First-principles data

r²SCAN predicts that diffusion of Si-site B via Si vacancies in diamond-cubic elemental silicon (neutral charge state, unpaired electrons: 1) (remark: this method missed its lab check) has a migration barrier (in all three dimensions) of 2.48 eV.
RPA+ on r2SCAN's orbitals predicts that diffusion of interstitial Al in bixbyite yttrium sesquioxide (3+ charge state) (remark: this method missed its lab check) has a migration barrier (in all three dimensions) of 1.85 eV.
HSE06 gives diffusion of interstitial Co in β-gallium sesquioxide (3+ charge state) (remark: r2SCAN's barrier changed by -0.31 eV from the smaller supercell to the larger, so it may not be converged in the cell's size; At the highest saddle the closed shell isn't the lowest electronic state; If the spin changes on the way, to 4 unpaired electrons, the barrier in r2SCAN in the smaller cell could be as low as 1.05 eV; In r2SCAN, in the smaller cell, this record's own spin lies at only 0.96 eV at the highest saddle of the path with 4 unpaired electrons; If the spin changes on the way, to 2 unpaired electrons, the barrier in r2SCAN could be as low as 0.83 eV; If the spin changes on the way, to 2 unpaired electrons, the barrier in HSE06 could be as low as 0.78 eV; In r2SCAN, in the smaller cell, this record's own spin lies at only 0.80 eV at the highest saddle of the path with 2 unpaired electrons) a migration barrier (along [0 1 0]) of 1.86 eV.
CCSD(T) embedded in RPA+ gives Sc migration by the vacancy mechanism in SnO2 (rutile, on Sn's site, paired with a vacancy of Sn, charge -5) (remark: r2SCAN's barrier changed by -0.33 eV from the smaller supercell to the larger, so it may not be converged in the cell's size; The guest and the vacancy have formal charges of one sign, so they may repel, and be kept together only by the definition; r2SCAN's value in the smaller cell, where this and the later corrections are taken, differs from the larger cell's by 0.34 eV; this method missed its lab check) a migration barrier (in all three dimensions) of 2.66 eV.
HSE06 predicts that diffusion of interstitial K in zinc-blende cadmium(II) telluride (1+ charge state) has a migration barrier (in all three dimensions) of 0.95 eV.
r²SCAN gives Mn migration by the interstitial mechanism in Al2O3 (corundum, charge +3, unpaired electrons: 2) (remark: If the spin changes on the way, to 4 unpaired electrons, the barrier in r2SCAN could be as low as 2.45 eV; In HSE06 the form with 4 unpaired electrons is 0.11 eV lower, and its own barrier is 2.27 eV; this method missed its lab check) a migration barrier (in all three dimensions) of 3.64 eV.
r2SCAN on a learned potential's paths gives diffusion of interstitial Zn in tetragonal Zn5V4 in No. 139 (path: the easiest) a migration barrier of 0.03 eV.
HSE06 predicts that diffusion of interstitial Ca in 4H-carborundum (2+ charge state) has a migration barrier (within the (0 0 1) plane) of 2.74 eV.